2H-indium monoselenide (P6_3/mmc), neutral O at an interstitial site, -4.5% biaxial (0001) strain, 32-atom supercell, In-rich conditions by PBE+D3(BJ) → E_f -0.16 eV
TaS2, neutral S vacancy in a sheet, 36-atom cell, S-rich by DFT (PBEsol) → E_f 2.16 eV
gallium arsenide (GaAs) (I-4m2), neutral Ga self-interstitial, -3% biaxial (001) strain, 32-atom supercell, As-rich conditions by DFT (PBE) (remark: doubtful: it includes the strain energy of another functional's geometry) → E_f 3.92 eV
TiSnS4 (I-4), neutral Ti on the Sn site, 30-atom cell, chemical potentials of the pure elements by DFT (PBE) (remark: doubtful: it includes the strain energy of another functional's geometry) → E_f -2.80 eV
ordered Hf0.5Ti0.5Si2 (Amm2), neutral Si vacancy (site 3 of 4), 30-atom cell, chemical potentials of the pure elements by revTPSS (remark: doubtful: it includes the strain energy of another functional's geometry) → E_f 1.88 eV
Pb5CdS5Te (P1), neutral Pb vacancy (site 3 of 5), 24-atom cell, from the pure elements by MACE-MPA-0 (machine-learned potential) → E_f 2.00 eV
ordered Zr0.75Ti0.25N (Pm-3m), neutral Ti vacancy, 32-atom cell, chemical potentials of the pure elements by DFT (PBEsol) → E_f 2.59 eV
ordered Zr0.5Ti0.5O2 (Pnc2), neutral Ti vacancy, 24-atom cell, chemical potentials of the pure elements by PET-OMat-S (machine-learned potential) → E_f 15.14 eV
ordered TiGa0.5Al0.5 (Pmmm), neutral Ga vacancy, 32-atom cell, chemical potentials of the pure elements by PW91 (remark: doubtful: it includes the strain energy of another functional's geometry) → E_f 2.67 eV
ordered InP0.5As0.5 (R3m), neutral As on the In site (next to 1 As and 3 P), 28-atom cell, chemical potentials of the pure elements by PBE+D3(BJ) (remark: doubtful: it includes the strain energy of another functional's geometry) → E_f 1.68 eV
In2GaNAs2 (P3m1), neutral In on the Ga site, 24-atom cell, chemical potentials of the pure elements by DFT (PBE) → E_f 0.76 eV
Cd4SSeTe2 (R3m), neutral Cd vacancy (next to 1 S and 3 Se), 32-atom cell, chemical potentials of the pure elements by PET-OMat-S (machine-learned potential) → E_f 2.92 eV
rock-salt lead sulfide, neutral S vacancy, 32-site supercell, μ_Pb at the Pb-rich limit by PET-MAD-S 1.6 (machine-learned potential) → E_f 1.55 eV
Ag3Cd (P6_3/mmc), neutral Ag vacancy, 24-site supercell, μ_Ag at the Ag-rich limit by PET-OMAD-S (machine-learned potential) → E_f 0.81 eV
ordered Zr0.5Hf0.5N (P4/mmm), neutral N vacancy (next to 4 Hf and 2 Zr), 32-atom cell, chemical potentials of the pure elements by DFT (PBE) (remark: doubtful: it includes the strain energy of another functional's geometry) → E_f 3.15 eV
Ag3In (P-3m1), neutral In on the Ag site (next to 12 Ag), 36-site supercell, μ_Ag at the Ag-rich limit by DFT (PBEsol) → E_f -0.43 eV
Cd2TiSnO6 (R3), neutral Ti vacancy, 40-atom cell, chemical potentials of the pure elements by SevenNet-l3i5 (machine-learned potential) → E_f 13.90 eV
IrPt2PdSi4 (Pm), neutral Pd vacancy, biaxial ε∥ = +2%, (001) plane in the ordered lattice's basis, cell size 32 atoms, μi at pure-element values by PET-MAD-S 1.6 (machine-learned potential) → E_f 2.27 eV
ordered Sr0.5Ba0.5H2 (P4/mmm), neutral Sr on the Ba site, 24-atom cell, chemical potentials of the pure elements by DFT (PBE) → E_f -0.14 eV
MgZn5S3Te3 (Pm), neutral Zn vacancy (site 5 of 5), 24-atom cell, chemical potentials of the pure elements by r2SCAN meta-GGA (remark: doubtful) → E_f 2.60 eV
chromium gallium carbide MAX phase (P6_3/mmc), neutral Ga vacancy, 32-atom cell, chemical potentials of the pure elements by DFT (PBEsol) → E_f 1.93 eV
In2GaPAs2 (P3m1), neutral P vacancy, 24-atom cell, from the pure elements by DFT (PBE) (remark: doubtful) → E_f 2.32 eV
ordered Ga0.5Al0.5N (Cm), neutral Al vacancy (site 1 of 3), 36-atom cell, chemical potentials of the pure elements by PBE+D3(BJ) (remark: doubtful: it includes the strain energy of another functional's geometry) → E_f 9.29 eV
B20 nickel monosilicide, neutral Ni vacancy, 32-site supercell, μ_Si at the Si-rich limit by r2SCAN meta-GGA → E_f 0.30 eV